We ran GGA-PBEsol on Al5PAs4 (space group Imm2) and found that its hole mass (harmonic mean over directions) is 0.412 m_e, its shear modulus (Hill average) is 40.48 GPa, its Young's modulus (Hill average) is 102.9 GPa, its Poisson's ratio (Hill average) is 0.271 and its Vickers hardness (empirical estimate) is 6.113 GPa.

When LiAg2 (space group P-3m1) is calculated with PET-OMAD-S (machine-learned potential), the bulk modulus is 68 GPa.

When CuAu-I Ga$_{0.5}$Al$_{0.5}$As is calculated with DFT-LDA, the shear modulus (Hill average) is 42.61 GPa, the Young's modulus (Hill average) is 107.7 GPa, the Poisson's ratio (Hill average) is 0.264, the longitudinal speed of sound in a polycrystal is 5.388 km/s, the transverse speed of sound in a polycrystal is 3.051 km/s and the elastic Debye temperature is 358.5 K.

We ran GGA-PBEsol on the Fe$_3$Co$_3$NiPd$_2$(10$\bar{1}$0) surface (space group P31m) (film thickness 3.8 Å) and found that its spin polarisation near the Fermi level is -72.53 %.

We ran GGA-PBEsol on the BeTa$_2$(101) surface (space group I4/mcm) (film thickness 9.4 Å) and found that its surface energy is 3.08 J/m2.

When Ta3NbP4 (space group C2) is calculated with PET-OMAD-S (machine-learned potential), the shear modulus (Hill average) is 105.2 GPa, the Young's modulus (Hill average) is 267.6 GPa, the highest zone-centre vibration of the computed cell is 401.7 cm⁻¹ and the energy of mixing from NbP and TaP in the I41md structure is -1.883 meV/atom.

When cubic perovskite barium plumbate is calculated with GGA-PBE, the computed band gap is 0.00 eV.

We ran PW91 on the ordered Ge$_{0.5}$Si$_{0.5}$O$_2$(001) surface (space group P2$_1$/c) (film thickness 9.4 Å) and found that its electron affinity is 4.72 eV.

When Ag$_2$CuAl$_2$ (space group Immm) is calculated with GGA-PBE (remark: without LO-TO splitting), the highest zone-center phonon is 269 cm-1.

We ran WC on a neutral Al vacancy defect (site 3 of 6) in Al$_3$AsSb$_2$ (space group P3m1) (48-atom supercell, referenced to the pure elements) (remark: doubtful: it includes the strain energy of another functional's geometry) and found that its formation energy is 2.57 eV.

We ran GGA-PBEsol on a neutral Ti vacancy in tetragonal SrTiO3 (space group I4/mcm) (40-atom cell) (remark: doubtful: the moment doesn't fit the electron count, so bands are partly filled on this k-mesh) and found that its net spin moment of the cell is 2.499 μB and its largest spin moment on one atom is 0.346 μB.

We ran GGA-PBEsol on the (010) surface of SiC (space group Cm) (7.2 Å film) and found that its mean distance to the nearest neighbour is 1.717 Å, its distance between the film's outermost nuclei is 7.208 Å and its shortest distance between two atoms is 1.405 Å.

When the ordered Ga$_{0.2}$Al$_{0.8}$Sb(010) surface (space group Imm2) (film thickness 10.9 Å) is calculated with MACE-MPA-0+D3(BJ) (machine-learned potential), the surface energy is 0.75 J/m2.

We ran GGA-PBEsol on ordered Cd$_{0.2}$Mg$_{0.5}$Zn$_{0.3}$Te (space group Pm) and found that its electron effective mass is 0.12 m_e.

We ran GGA-PBEsol on the OsRhAl$_2$(110) surface (space group Fm$\bar{3}$m) (film thickness 4.2 Å) and found that its computed band gap is 0.00 eV.

When a sheet of CdPb3O4 (space group P4mm) (1 layer) is calculated with PBE+D3(BJ), the cleavage energy is 0.41 J/m2.

We ran GGA-PBE on YScTa$_2$O$_8$ (space group P2) (remark: doubtful) and found that its electron effective mass is 1.79 m_e.

As measured, YAlO3 (perovskite, Pnma) has a formation enthalpy of -1813.4 kJ/mol (298 K). When yttrium orthoaluminate (space group R$\bar{3}$c) is calculated with GGA-PBE (remark: doubtful: it includes the strain energy of another functional's geometry), the formation energy is -3.30 eV/atom.

When a two-dimensional (2D) nanosheet of PtSSe (space group P2$_1$/m) (number of layers: 2) is calculated with PBE+D3(BJ), the cleavage energy is 0.63 J/m2.

We ran GGA-PBEsol on the (100) surface of MgZn4S5 (space group Imm2) (3.8 Å film) and found that its ionization potential is 6.21 eV.

When O on the C site in Mo$_3$CrCN$_3$ (space group P3m1) (substitution level 1/4) is calculated with revTPSS (remark: doubtful: it includes the strain energy of another functional's geometry), the substitution energy is -1.19 eV.

When Ga2AlP3 (space group P3m1) is calculated with rSCAN, the computed widest gap near the Fermi level is 1.851 eV and the computed gap between filled and empty levels is 1.851 eV.

We ran DFT-LDA on GeIn2Te4 (space group R-3m) and found that its lowest optical phonon at the zone centre (negative if imaginary) is -35.88 cm⁻¹.

We ran GGA-PBE on the zinc tin nitride(100) surface (space group Pca2$_1$) (film thickness 5.9 Å) and found that its electron affinity is 4.61 eV.